First-principles data

monoclinic Y<sub>2</sub>NiF<sub>8</sub> (C2/m) | r2SCAN+U | avg. Bader charge (Y): 2.42 e | avg. Bader charge (Ni): 1.52 e | avg. Bader charge (F): -0.80 e